DFT results

Rb2U3MoO12 (C2/m, no. 12)
functional: r2SCAN+U
nearest neighbours (U–O): 1.95 Å
nearest neighbours (Mo–O): 1.98 Å
nearest neighbours (Rb–O): 3.34 Å

K3CeHo2S6 (C2/m)
functional: r2SCAN+rVV10
nearest neighbours (Ho–S): 2.75 Å
nearest neighbours (Ce–S): 2.85 Å
nearest neighbours (K–S): 3.12 Å

Ca4Te3Se (Cmmm)
functional: r2SCAN+rVV10
nearest neighbours (Ca–Se): 3.05 Å
nearest neighbours (Ca–Te): 3.12 Å

Sc2ZrGa9 (P4/mmm, no. 123)
functional: r²SCAN
nearest neighbours (Ga–Ga): 2.86 Å
nearest neighbours (Sc–Ga): 2.86 Å
nearest neighbours (Zr–Ga): 2.89 Å

C16H18Se2 (P-1)
functional: r2SCAN+rVV10
nearest neighbours (C–H): 1.08 Å
nearest neighbours (C–C): 1.39 Å
nearest neighbours (C–Se): 2.00 Å

KSm(SO4)2·H2O (P21/c, no. 14)
functional: r²SCAN
nearest neighbours (H–O): 0.97 Å
nearest neighbours (S–O): 1.47 Å
nearest neighbours (Sm–O): 2.36 Å
nearest neighbours (K–O): 2.78 Å

Cu2MnI4 (P-42m)
functional: r2SCAN+U+rVV10
nearest neighbours (Cu–I): 2.60 Å
nearest neighbours (Mn–I): 2.72 Å

Ca3Co4Ge4 (I-43m)
functional: r²SCAN
nearest neighbours (Co–Ge): 2.29 Å
nearest neighbours (Ca–Ge): 2.98 Å

BiCoSnO5 (C2/c, no. 15)
functional: r2SCAN+U
nearest neighbours (Co–O): 1.84 Å
nearest neighbours (Sn–O): 2.01 Å
nearest neighbours (Bi–O): 2.24 Å

La5Rh2Sn (I4/mcm)
functional: r²SCAN
nearest neighbours (La–Rh): 2.96 Å
nearest neighbours (La–Sn): 3.46 Å

Y4FeSb (C2/c)
functional: r²SCAN
nearest neighbours (Y–Fe): 2.87 Å
nearest neighbours (Y–Sb): 3.20 Å

RaH2Cl4 (Fddd)
functional: r2SCAN+rVV10
nearest neighbours (H–Cl): 1.55 Å
nearest neighbours (Ra–Cl): 3.22 Å

RbFeHfTe3 (P-1, no. 2)
functional: r2SCAN+rVV10
nearest neighbours (Fe–Fe): 2.48 Å
nearest neighbours (Fe–Te): 2.63 Å
nearest neighbours (Hf–Te): 2.84 Å
nearest neighbours (Rb–Te): 3.56 Å

Sc3Cu7Zn2 (R-3m)
functional: r²SCAN
nearest neighbours (Cu–Cu): 2.46 Å
nearest neighbours (Cu–Zn): 2.49 Å
nearest neighbours (Sc–Cu): 2.85 Å
nearest neighbours (Sc–Zn): 2.89 Å

YAg5 (F-43m, no. 216)
functional: r²SCAN
nearest neighbours (Ag–Ag): 2.73 Å
nearest neighbours (Y–Ag): 3.22 Å

ZrNbSi (Pnma, no. 62)
functional: r²SCAN
nearest neighbours (Nb–Si): 2.61 Å
nearest neighbours (Zr–Si): 2.78 Å

SrAg2Al3 (P6/mmm, no. 191)
functional: r²SCAN
nearest neighbours (Ag–Al): 2.74 Å
nearest neighbours (Sr–Ag): 3.25 Å

C15H13IN2OS (P-1)
functional: r2SCAN+rVV10
nearest neighbours (C–I): 2.10 Å

NiIrSe4 (P2/m, no. 10)
functional: r2SCAN+rVV10
nearest neighbours (Ni–Se): 2.37 Å
nearest neighbours (Ir–Se): 2.46 Å

KTlTeF6 (P-31c, no. 163)
functional: r²SCAN
nearest neighbours (Te–F): 2.08 Å
nearest neighbours (K–F): 2.68 Å
nearest neighbours (Tl–F): 2.80 Å

PtCu5Au2 (I4/mmm)
functional: r²SCAN
nearest neighbours (Cu–Cu): 2.58 Å
nearest neighbours (Pt–Cu): 2.58 Å
nearest neighbours (Cu–Au): 2.71 Å

Rb3TlI4 (I4/mmm)
functional: r2SCAN+rVV10
nearest neighbours (Tl–I): 3.52 Å
nearest neighbours (Rb–I): 3.61 Å

EuSbO2Cl (Cmcm, no. 63)
functional: r²SCAN
nearest neighbours (Sb–O): 2.08 Å
nearest neighbours (Eu–O): 2.53 Å
nearest neighbours (Eu–Cl): 3.08 Å

Sr2CrSnO6 (P4/mmm, no. 123)
functional: r2SCAN+U
nearest neighbours (Cr–O): 1.86 Å
nearest neighbours (Sn–O): 1.98 Å
nearest neighbours (Sr–O): 2.69 Å

Y3Au (Cmcm, no. 63)
functional: r²SCAN
nearest neighbours (Y–Au): 2.97 Å

CaAuZn (Pnma, no. 62)
functional: r²SCAN
nearest neighbours (Au–Zn): 2.65 Å
nearest neighbours (Ca–Au): 3.07 Å

BaIrPtGa2 (P4/nmm, no. 129)
functional: r²SCAN
nearest neighbours (Ir–Ga): 2.51 Å
nearest neighbours (Pt–Ga): 2.57 Å
nearest neighbours (Ba–Ir): 3.36 Å

YZrS3 (Pnma, no. 62)
functional: r²SCAN
nearest neighbours (Zr–S): 2.62 Å
nearest neighbours (Y–S): 2.75 Å

LiUO2(PO4) (P-1, no. 2)
functional: r²SCAN
nearest neighbours (P–O): 1.53 Å
nearest neighbours (U–O): 1.80 Å
nearest neighbours (Li–O): 1.96 Å

V5As3 (Pnma, no. 62)
functional: r²SCAN
nearest neighbours (V–As): 2.50 Å

SrSbS3 (C2/m, no. 12)
functional: r2SCAN+rVV10
nearest neighbours (S–S): 2.11 Å
nearest neighbours (Sb–S): 2.42 Å
nearest neighbours (Sr–S): 3.00 Å

Ni5GaAl4 (P4/mmm, no. 123)
functional: r²SCAN
nearest neighbours (Ni–Al): 2.48 Å
nearest neighbours (Ni–Ga): 2.49 Å